Calculated properties

crystal & space group & system & method & remark & result \\
\hline
calcium ruthenium oxide (CaRu2O6) & P-31m & neutral V_{O}, supercell size: 27 atoms, reference: pure elements & BLYP & doubtful: it includes the strain energy of another functional's geometry & formation enthalpy 2.57 eV \\
GaInBAs3 & P1 & - & r2SCAN meta-GGA & - & unit-cell edge length a 3.869 Å; b lattice parameter 6.855 Å; unit cell dimension c 10.27 Å \\
lanthanum yttrium scandium oxide (La3YSc2O6) & C2/m & - & mBEEF & doubtful: it includes the strain energy of another functional's geometry & enthalpy of mixing ΔH_mix from the R-3m end members LaYO2 and LaScO2 2.848 meV/atom \\
Rh2Pd & P-3m1 & (0001) surface, 6.6 Å film & WC & doubtful: it includes the strain energy of another functional's geometry & surface energy σ 2.61 J m⁻² \\
Co-Pt compound CoPt3 & Pmmm & - & PET-OMat-S (machine-learned potential) & - & Voigt–Reuss–Hill shear modulus 75.09 GPa; VRH-averaged elastic modulus E 201.6 GPa; Poisson's ratio (Voigt–Reuss–Hill average) 0.343 \\
titanium manganese antimonide (TiMnSb) & Pnma & (001) surface, 11.7-Å-thick slab & BLYP & doubtful & near-Fermi-level density of states (DOS, window half-width ≈ 0.2 eV) 0.957 states/eV per atom; spin polarization near the Fermi level -38.37 %; largest atomic spin magnetic moment 3.843 Bohr magnetons \\
lithium copper oxide (Li5CuO4) & P-1 & (100) surface, 9.9-Å-thick slab & HSE06 hybrid DFT & - & EA 2.56 eV \\
Na5NpO6 & C2/m & K substituting for Na (site 3 of 3), 1 in 15 & DFT (PBEsol) & - & unit-cell edge length a 5.924 Å; b lattice parameter 10.10 Å; unit cell dimension c 5.760 Å; average distance from the dopant site to its 6 nearest neighbors 2.541 Å; per-atom volume change ΔV/V0 3.424 % \\
HgFr2F2Cl2 & I4/mmm & (100) surface, 7.4-Å-thick slab & r2SCAN+rVV10+SOC & doubtful: it includes the strain energy of another functional's geometry & surface energy σ 0.31 J m⁻² \\
Pt3TeSe3S2 & Cm & - & r2SCAN+D3(BJ) & - & mean atomic volume 21.2 Å3/atom \\
B5P2AsSb2 & Imm2 & - & HISS & - & calculated Eg (direct) 1.435 eV; hole effective mass (harmonic mean over directions) 0.237 mₑ \\
Ba2Zn3In2 & C2/m & Ga substituting for Zn (4-fold site), 1 in 12 & r2SCAN+SOC & doubtful: it includes the strain energy of another functional's geometry & substitution energy E_sub -0.49 eV \\
Pd-Cu-In compound Pd4Cu3In2 & C2/m & (001) surface, 15.9-Å-thick slab & r2SCAN meta-GGA & - & near-Fermi-level density of states (DOS, window half-width ≈ 0.2 eV) 0.315 states/eV per atom \\
iron nickel germanide (FeNi6Ge) & P4/mmm & neutral V_{Ge}, 32 atoms/cell & r2SCAN meta-GGA & - & mean outward relaxation of the nearest neighbours around the defect -0.035 Å; largest displacement of a host atom 0.039 Å \\
Er-Pd-Cu compound ErPdCu4 & F-43m & Ni_{Pd}, on 1 of 4 sublattice sites & DFT (PBEsol) & doubtful: the cells may be in different spin or electronic states, so their differences needn't come from the stated change & substitution energy E_sub 0.55 eV \\
gallium titanium oxide (Ga2Ti2O7) & P21/c & Cd_{Ga}, on 1 of 8 sublattice sites & DFT (PBEsol) & doubtful: the moment doesn't fit the electron count, so bands are partly filled on this k-mesh & net spin magnetisation per cell 0.779 Bohr magnetons; largest atomic spin magnetic moment 0.206 Bohr magnetons \\